[LAK on r2SCAN geometries] amorphous In-Ga-Zn oxide (In:Ga:Zn = 1:1:4), Zn atom (bonded to 4 O; 3.49 Å from the defect) at interstitial H (charge -1; as a hydroxyl; nearest metals Zn at 2.4 Å, Zn at 2.5 Å, Ga at 2.5 Å, Ga at 2.8 Å and In at 3.2 Å) (remark: such values missed their lab check; a learned potential made the glass; it may ionize in a larger cell; metals trap two of the electrons, and in HSE06 such forms are almost never as stable as charge +1; includes a lasting rearrangement of the glass): ⁶⁷Zn C_Q = 25.9 MHz
[LAK on r2SCAN geometries] InGaZnO4 (amorphous, quench rate = 270 K/ps), Zn atom (bonded to 5 O; to 4 O without the defect; 2.58 Å from the defect) at interstitial H (charge -1; as a hydroxyl; nearest metals Ga at 2.6 Å, Zn at 2.6 Å, Ga at 2.7 Å, Zn at 2.7 Å and In at 3.0 Å) (remark: such values missed their lab check; a learned potential made the glass; it may ionize in a larger cell; metals trap two of the electrons, and in HSE06 such forms are almost never as stable as charge +1; includes a lasting rearrangement of the glass): ⁶⁷Zn C_Q = -21.4 MHz
[LAK on r2SCAN geometries] a-InGaZnO (In:Ga:Zn = 5:1:6), Zn atom (bonded to 4 O at 1.89 to 2.12 Å), quenched, defect-free, sample ID 4 (remark: such values missed their lab check; a learned potential made the glass): ⁶⁷Zn C_Q = -29.5 MHz
[LAK on r2SCAN geometries] a-InZnO (In:Zn = 1:1), Zn atom (bonded to 4 O; 2.87 Å from the defect) at an O vacancy holding one H (charge -1; as H on metal; the missing O was bonded to 3 In and 1 Zn; nearest metals In at 1.7 Å, In at 2.3 Å, In at 2.5 Å, In at 2.5 Å and Zn at 3.5 Å) (remark: such values missed their lab check; a learned potential made the glass; it may ionize in a larger cell; metals trap two of the electrons, and in HSE06 such forms are almost never as stable as charge +1): ⁶⁷Zn C_Q = 29.5 MHz
[r²SCAN] a-InZnO (In:Zn = 5:1), Zn atom (bonded to 5 O; 2.89 Å from the defect) at interstitial H (charge +1; as a hydroxyl; nearest metals In at 2.4 Å, Zn at 2.5 Å, In at 2.6 Å, Zn at 2.9 Å and In at 3.2 Å) (remark: such values missed their lab check; a learned potential made the glass): ⁶⁷Zn C_Q = 16.4 MHz, EFG asymmetry parameter η = 0.22
[r2SCAN with semicore states] a-InGaZnO (In:Ga:Zn = 1:1:2), Zn atom (bonded to 4 O at 1.96 to 2.03 Å), quenched, defect-free, sample ID 5 (remark: such values missed their lab check; a learned potential made the glass): ⁶⁷Zn C_Q = 19.5 MHz
[r²SCAN] amorphous In-Zn oxide (In:Zn = 1:5), Zn atom (bonded to 4 O; 3.30 Å from the defect) at an O vacancy holding two H (charge +2; as one H on metal and a hydroxyl; the missing O was bonded to 1 In and 3 Zn; nearest metals Zn at 1.9 Å, Zn at 2.2 Å, In at 2.3 Å, Zn at 2.8 Å and Zn at 3.1 Å) (remark: such values missed their lab check; a learned potential made the glass): ⁶⁷Zn C_Q = 25.6 MHz, EFG asymmetry parameter η = 0.88
[r²SCAN] amorphous In-Ga-Zn oxide (In:Ga:Zn = 1:3:6), Zn atom (bonded to 4 O; 3.79 Å from the defect) at an O vacancy (charge 0; the missing O was bonded to 4 Zn; nearest metals Zn at 1.6 Å, Zn at 1.7 Å, Zn at 1.8 Å, Zn at 1.9 Å and Zn at 2.7 Å) (remark: such values missed their lab check; a learned potential made the glass): ⁶⁷Zn C_Q = -17.4 MHz, EFG asymmetry parameter η = 0.37